Simulation summary

Q: What does r2SCAN ΔSCF on r2SCAN+rVV10 geometries give for a C atom (in C12H9Co2O6; bonded to O and Co, and to O and Ru of the surface) of reacted dicobalt hexacarbonyl tert-butylacetylene (split into C12H9Co2O6 (on O and Ru) and H (on Ru)) on Ru(0001), with a quarter layer of O in hcp hollows (2×2) (coverage 0.57 per nm²) (remark: its lab check passed, but had no case like this; other products may be lower)?
A: The C 1s binding energy (referenced to the Fermi level, calibrated to one measured line) is 286.41 eV.

Q: What does r2SCAN ΔSCF on r2SCAN+rVV10 geometries give for a C atom (bonded to 2 H, N and C; one of 4 alike) of intact adsorbed SiH2(NEt2)2 on amorphous Al2O3 surface with OH at an areal density of 7.2 nm⁻² (surface concentration Γ = 0.45 nm⁻²) (remark: its lab check passed, but had no case like this; one small patch, and a learned potential made the glass; the surface is metastable, as it has a lower form)?
A: The C 1s BE (vs. E_vac of the adsorbate-free surface, one-point calibration to experiment) is 291.06 eV.

Task: estimate the r2SCAN ΔSCF on r2SCAN+rVV10 geometries result for a C atom (in C4H12NSi; bonded to 3 H and Si, and to Ta of the surface) of reacted SiMe2(NMe2)2 (split into C4H12NSi (on Ta) and C2H6N (on Ta)) on bare θ-TaN(0001), ending in Ta (coverage 1.12 per nm²) (remark: its lab check passed, but had no case like this; the surface is metastable, as it has a lower form; other products may be lower).
Answer: C 1s binding energy (referenced to the Fermi level, calibrated to one measured line) 283.77 eV

Q: What does PBEsol ΔSCF on r2SCAN+rVV10 geometries give for a C atom (bonded to H and 2 C, and to Co of the surface) of intact adsorbed MgCp2 on uncovered (0001) face of cobalt (surface concentration Γ = 1.19 nm⁻²) (remark: its lab check passed, but had no case like this; partly dissociated, with a bond stretched by over 18%; at best metastable, as a reacted form is lower)?
A: The C 1s binding energy (referenced to the Fermi level, calibrated to one measured line) is 284.53 eV.

Q: What does r2SCAN ΔSCF on r2SCAN+rVV10 geometries give for a C atom (in C3H9OSi; bonded to 3 H and Si; C-Si 1.86 Å; one of 2 alike) of reacted SiMe3(OH) (split into C3H9OSi (on Hf) and H (on O)) on clean monoclinic HfO2(-111) slab (surface concentration Γ = 0.76 nm⁻²) (remark: its lab check passed, but had no case like this; other products may be lower)?
A: The C 1s BE (vs. E_vac of the adsorbate-free surface, one-point calibration to experiment) is 288.92 eV.

Task: estimate the r2SCAN ΔSCF on r2SCAN+rVV10 geometries result for a C atom (in C4H12NSi; bonded to 2 H, N and C; one of 2 alike) of the adsorbed product of the step SiH2(NEt2)2 → SiH2(NEt2)* + NEt2* on bare wurtzite ZnO(10-10) (coverage 0.75 per nm²) (remark: its lab check passed, but had no case like this; the product may have lower forms).
Answer: C 1s BE (vs. E_vac of the adsorbate-free surface, one-point calibration to experiment) 291.38 eV

Q: What does r2SCAN ΔSCF on r2SCAN+rVV10 geometries give for a C atom (in C7H9Ru; bonded to 3 C and Ru) of the adsorbed product of the step Ru(EtCp)2 → Ru(EtCp)* + EtCp* on Ir(111)-(2×2) with 0.25 ML of O in fcc sites (surface concentration Γ = 0.98 nm⁻²) (remark: its lab check passed, but had no case like this; the product may have lower forms)?
A: The C 1s binding energy (referenced to the Fermi level, calibrated to one measured line) is 284.66 eV.

Q: What does PBEsol ΔSCF on r2SCAN+rVV10 geometries give for a C atom (bonded to 2 H, C and I) of intact adsorbed EtI on hydroxylated monoclinic ZrO2(-111), with 4.5 bridging OH per nm² (coverage 0.75 per nm²) (remark: its lab check passed, but had no case like this)?
A: The C 1s BE (vs. E_vac of the adsorbate-free surface, one-point calibration to experiment) is 290.62 eV.

Q: What does RPBE ΔSCF on r2SCAN+rVV10 geometries give for a C atom (bonded to 2 H, N and C; one of 4 alike) of intact adsorbed Zr(NEtMe)4 on uncovered (111) face of copper (surface concentration Γ = 0.67 nm⁻²) (remark: its lab check passed, but had no case like this)?
A: The C 1s binding energy (referenced to the Fermi level, calibrated to one measured line) is 285.59 eV.

Q: What does PBEsol ΔSCF on r2SCAN+rVV10 geometries give for a C atom (in C2H6N; bonded to 3 H and N; one of 2 alike) of the adsorbed product of the step SiMe3(NMe2) → SiMe3* + NMe2* on clean (110)-oriented InAs surface (surface concentration Γ = 0.64 nm⁻²) (remark: its lab check passed, but had no case like this; the product may have lower forms)?
A: The C 1s BE (vs. E_vac of the adsorbate-free surface, one-point calibration to experiment) is 289.52 eV.

Task: estimate the r2SCAN ΔSCF on r2SCAN+rVV10 geometries result for a C atom (bonded to 2 F and C, and to N of the surface; one of 2 alike) of intact adsorbed hexafluorobutadiene on clean (10-10)-oriented GaN surface (surface concentration Γ = 1.01 nm⁻²) (remark: its lab check passed, but had no case like this).
Answer: C 1s BE (vs. E_vac of the adsorbate-free surface, one-point calibration to experiment) 294.49 eV

Q: What does PBEsol ΔSCF on r2SCAN+rVV10 geometries give for a C atom (bonded to H and 2 C, and to W of the surface; one of 2 alike) of intact adsorbed Pt(MeCp)Me3 on uncovered (110) face of tungsten (surface concentration Γ = 0.88 nm⁻²) (remark: its lab check passed, but had no case like this; partly dissociated, with a bond stretched by over 18%; at best metastable, as a reacted form is lower)?
A: The C 1s binding energy (referenced to the Fermi level, calibrated to one measured line) is 283.81 eV.

Task: estimate the HSE06 ΔSCF on r2SCAN+rVV10 geometries result for a C atom (in C2H5Zn; bonded to 2 H, C and Zn) of the adsorbed product of the step O-H* + ZnEt2 → O-ZnEt* + C2H6 on OH/H-terminated GaAs(110) (one OH on each top-layer Ga, one H on each top-layer As) (surface concentration Γ = 0.74 nm⁻²) (remark: its lab check passed, but had no case like this; the surface is metastable, as it has a lower form; the product may have lower forms).
Answer: C 1s BE (vs. E_vac of the adsorbate-free surface, one-point calibration to experiment) 288.25 eV

Task: estimate the PBEsol ΔSCF on r2SCAN+rVV10 geometries result for a C atom (in C6H18MoN3; bonded to 3 H and N; one of 6 alike) of the adsorbed product of the step O-H* + Mo(NMe2)4 → O-Mo(NMe2)3* + HNMe2 on α-cristobalite SiO2(101) with 4.9 Q³ silanols/nm² (surface concentration Γ = 0.61 nm⁻²) (remark: its lab check passed, but had no case like this; the product may have lower forms).
Answer: C 1s BE (vs. E_vac of the adsorbate-free surface, one-point calibration to experiment) 290.90 eV

Task: estimate the HSE06 ΔSCF on r2SCAN+rVV10 geometries result for a C atom (in C2H6Ga; bonded to 3 H and Ga; one of 2 alike) of reacted GaMe3 (split into C2H6Ga (on As) and CH3 (on Ga)) on clean (110)-oriented In0.5Ga0.5As surface (surface concentration Γ = 0.69 nm⁻²) (remark: its lab check passed, but had no case like this; the alloy is an ordered stand-in; other products may be lower).
Answer: C 1s BE (vs. E_vac of the adsorbate-free surface, one-point calibration to experiment) 288.70 eV

Q: What does PBEsol ΔSCF on r2SCAN+rVV10 geometries give for a C atom (in C5H5Mg; bonded to H, 2 C and Mg; one of 5 alike) of the adsorbed product of the step O-H* + MgCp2 → O-Mg(C5H5)* + CpH on Ge(100)-(2×1) with one OH and one H coadsorbed on each dimer in a non-alternating arrangement along the row (surface concentration Γ = 0.78 nm⁻²) (remark: its lab check passed, but had no case like this; the product may have lower forms)?
A: The C 1s BE (vs. E_vac of the adsorbate-free surface, one-point calibration to experiment) is 288.70 eV.

Q: What does r2SCAN ΔSCF on r2SCAN+rVV10 geometries give for a C atom (bonded to H and 2 C, and to Pt of the surface) of intact adsorbed acetylacetone (enol) on uncovered (111) face of platinum (surface concentration Γ = 0.94 nm⁻²) (remark: its lab check passed, but had no case like this)?
A: The C 1s binding energy (referenced to the Fermi level, calibrated to one measured line) is 284.07 eV.

Task: estimate the r2SCAN ΔSCF on r2SCAN+rVV10 geometries result for a C atom (in C5H9N2, which has no bond to the surface; bonded to H, C and N; one of 2 alike) of reacted 1,3-dimethylimidazol-2-ylidene (turned into C5H9N2 (with H from the slab, with no bond to the surface)) on hydroxylated anatase TiO2(001) surface (4.7 terminal OH/nm²) (surface concentration Γ = 0.78 nm⁻²) (remark: the real surface's full reconstruction is left out; other products may be lower).
Answer: C 1s BE (vs. E_vac of the adsorbate-free surface, one-point calibration to experiment) 292.42 eV

Q: What does PBEsol ΔSCF on r2SCAN+rVV10 geometries give for a C atom (in a molecule with no bond to the surface; bonded to N and 3 C) of intact adsorbed Ta(NtBu)(NEt2)3 on β-Si3N4(0001) with 6.0 NH2 and 6.0 NH per nm² (coverage 0.67 per nm²) (remark: its lab check passed, but had no case like this)?
A: The C 1s BE (vs. E_vac of the adsorbate-free surface, one-point calibration to experiment) is 290.16 eV.

Q: What does HSE06 ΔSCF on r2SCAN+rVV10 geometries give for a C atom (in C9H17HfN2; bonded to H, 2 C and Hf; one of 5 alike) of reacted HfCp(NMe2)3 (split into C9H17HfN2 (on Al and N) and C2H6N (on Al)) on clean (10-10)-oriented AlN surface (surface concentration Γ = 0.59 nm⁻²) (remark: its lab check passed, but had no case like this; other products may be lower)?
A: The C 1s BE (vs. E_vac of the adsorbate-free surface, one-point calibration to experiment) is 290.15 eV.

Q: What does RPBE ΔSCF on r2SCAN+rVV10 geometries give for a C atom (bonded to H and 2 C, and to Pd of the surface; one of 5 alike) of intact adsorbed aniline on uncovered (111) face of palladium (surface concentration Γ = 0.95 nm⁻²) (remark: its lab check passed, but had no case like this)?
A: The C 1s binding energy (referenced to the Fermi level, calibrated to one measured line) is 284.31 eV.

Q: What does PBEsol ΔSCF on r2SCAN+rVV10 geometries give for a C atom (bonded to 3 H and C; one of 3 alike) of intact adsorbed AlEt3 on TiN(111), with a full layer of NH in the places of the next N (coverage 1.08 per nm²) (remark: its lab check passed, but had no case like this; an idealized termination; the hole is probably overscreened in this small cell)?
A: The C 1s binding energy (referenced to the Fermi level, calibrated to one measured line) is 285.03 eV.

Q: What does PBEsol ΔSCF on r2SCAN+rVV10 geometries give for a C atom (in C8H23HfN4; bonded to 3 H and N; one of 7 alike) of reacted Hf(NMe2)4 (split into C8H23HfN4 (on C) and H (on C)) on bare diamond(100), with symmetric dimers (2×1) (coverage 0.99 per nm²) (remark: its lab check passed, but had no case like this; other products may be lower)?
A: The C 1s BE (vs. E_vac of the adsorbate-free surface, one-point calibration to experiment) is 291.04 eV and the E_B(C 1s) − E_B(substrate C 1s) is -0.02 eV.

Task: estimate the r2SCAN ΔSCF on r2SCAN+rVV10 geometries result for a C atom (in C3H9Si; bonded to 3 H and Si, and to Ta of the surface; one of 2 alike) of the adsorbed product of the step SiHMe3 → SiMe3* + H* on uncovered (110) face of tantalum (surface concentration Γ = 0.81 nm⁻²) (remark: its lab check passed, but had no case like this; the product may have lower forms).
Answer: C 1s binding energy (referenced to the Fermi level, calibrated to one measured line) 283.89 eV

Q: What does r2SCAN ΔSCF on r2SCAN+rVV10 geometries give for a C atom (in CH3; bonded to 3 H, and to 3 Rh of the surface) of the adsorbed product of the step Pt(MeCp)Me3 → Pt(MeCp)Me2* + Me* on bare Rh(111) (coverage 1.01 per nm²) (remark: its lab check passed, but had no case like this; the product may have lower forms)?
A: The C 1s binding energy (referenced to the Fermi level, calibrated to one measured line) is 284.01 eV.

Q: What does r2SCAN ΔSCF on r2SCAN+rVV10 geometries give for a C atom (in C2H5; bonded to 3 H and C) of reacted GaEt3 (split into C4H10ClGa (with Cl from the slab, on Cl) and C2H5 (on Ge)) on dimerized (100) surface of Si0.5Ge0.5 with (2×1) periodicity and one chlorine atom adsorbed on each dimer atom (surface concentration Γ = 0.82 nm⁻²) (remark: its lab check passed, but had no case like this; one random arrangement of the alloy; other products may be lower)?
A: The C 1s BE (vs. E_vac of the adsorbate-free surface, one-point calibration to experiment) is 289.77 eV.